First-principles data

DFT-HSE06 predicts that Cd₃SSe₂ (Cmc2₁) has a calculated smallest direct gap of 1.78 eV. DFT-PBEsol predicts that HfO₆Si₂ (C2/c) has a density ρ of 4.79 g/cm^3 and an energy relative to the most stable decomposition products of 52 meV/atom.